{"compound": "hydroxylated m-HfO2(001) at a bridging OH coverage of 7.6 nm⁻²", "system": "N atom (bonded to 2 C and Hf, and to Hf of the surface) of intact adsorbed HfCp(NMe2)3, at a coverage of 0.95/nm²", "method": "PBEsol ΔSCF on r2SCAN+rVV10 geometries", "remark": "not checked against measurements; partly dissociated, with a bond stretched by over 18%; at best metastable, as a reacted form is lower", "core-level N 1s binding-energy shift (relative to N bonded to 2 C and Hf in gaseous HfCp(NMe2)3, a mean over 3 such atoms) [eV]": -0.35}